First-principles data

At the Boltzmann equation in r2SCAN level, tetragonal Sr2CaBN3 in P4/mmm, #123 shows a mean width of the phonons, as a share of their frequency, at 300 K by the Boltzmann equation in r2SCAN of 16.52 %. According to DFT-PBEsol, orthorhombic Ca2AlSi3 in Imm2, #44 has a resistivity at 300 K of 39.5 μΩ cm. At the DFT-r2SCAN level, a (301) slab of tetragonal Zr2Ir in I4/mcm, #140 shows a surface energy of 2.04 J/m². According to Meep, on r2SCAN, hexagonal InZr4N3 in P6_3/mmc, #194 has a wire-grid extinction ratio at 248 nm of 30.2 dB and a wire-grid transmittance at 248 nm of 44 %. According to DFT-PBEsol, tetragonal CaMg4Ga2 in P4_2/mnm, #136 has a logarithmic mean energy of the phonons that couple of 10.7 meV, a London penetration depth without defects of 72 nm, a coherence length without defects of 136 nm, a spread of the superconducting gap over the Fermi surface of 55 % and a product of λ and the phonons' mean square energy of 164 meV². According to DFT-HSE06, orthorhombic Zn3SeS2 in Imm2, #44 has a computed least direct gap of 2.92 eV and a computed band gap with spin-orbit coupling of 2.87 eV. At the perturbation theory (r2SCAN) level, tetragonal BeGeAs2 in I-42d, #122 shows an electronic permittivity, as AMSET was given it of 11.1. At the r2SCAN+rVV10 level, triclinic Bi4Ta2O11 in P-1, #2 shows an energy of formation of -2.15 eV per atom.